* TiSi2 (Fddd), freestanding (111) thin film (t = 1.24 nm), cell setting a shortest and c longest, 20 layers thick, Si termination top and bottom with the cut 0.28 Å above the next Si layer, ordered adsorbed O at 4.4 nm⁻² on the top side only, 300 K, current flowing along [10-1]: PBEsol on rescaled r2SCAN geometries (remark: not checked against measurements; partly reconstructed from the ideal cut; for the clean film: partly reconstructed from the ideal cut) ratio to the clean film's ballistic conductance (along the same crystal direction) 0.928